Calculated properties

formula  space group  case  method  remark  result  measured
K3Mg2BiO6  C2/m  -  HSE06 hybrid DFT  -  lattice constant a 5.561 Å; lattice constant b 9.644 Å; lattice constant c 6.367 Å; density 4.785 g/cm³; mean distance to the nearest neighbour 2.266 Å; β of the conventional cell 106.8 °  -
intermetallic Hf₂PdAl₃  R3̄m  fixed Hf₂NiAl₃ cell  r2SCAN meta-GGA  -  mean distance to the nearest neighbour 2.684 Å; mean distance from the Pd site to its 6 nearest neighbours 2.543 Å  -
intermetallic Ti₂VMo₂  R3̄m  -  GGA-PBEsol  without LO-TO splitting  highest zone-center phonon frequency 267 cm⁻¹  -
Hf3N4  R-3m  -  HSE06 hybrid DFT  -  theoretical smallest direct gap 2.591 eV  Hf3N4 (cubic (c-Hf3N4), I-43d): band gap 1.8 eV
sodium iridium sulfide NaIrS₂  P3̄m1  -  HSE06 hybrid DFT  -  theoretical band gap 2.24 eV  -
AlB2  P6/mmm  +2.4% uniaxial strain along [11-20]  MACE-MPA-0 (machine-learned potential)  -  volume 8.5 Å³ per atom  -
La3YSc2Se3S3  Cm  on the lattice of La3YLu2Se3S3  DFT-LDA  -  theoretical band gap 0.00 eV  -
copper mercury gallium sulfide CuHg₂GaS₄  I4̄  -  PBEsol+U  -  theoretical smallest direct gap 0.284 eV  -
cadmium mercury telluride Cd₅HgTe₆  P31m  -  Stillinger-Weber (force field)  -  volume 33.9 Å³ per atom  -
KIBr₂  R3̄m  -  r2SCAN meta-GGA  -  static dielectric constant 5.8  -
magnesium tantalum oxide Mg₂Ta₂O₇  Fd3̄m  -  DFT-LDA  -  mean electronic relative permittivity 5.105; long-wavelength refractive index (mean over directions) 2.259; birefringence (extraordinary less ordinary index) 0.000  -
SnCs₂Cl₄I₂  I4/mmm  -  GGA-PBEsol  -  hole mass (harmonic mean over directions) 1.057 m_e; shear modulus (Hill average) 5.04 GPa; Young's modulus (Hill average) 13.09 GPa; elastic constant C11 20.03 GPa; elastic constant C12 7.13 GPa; elastic constant C13 8.65 GPa  -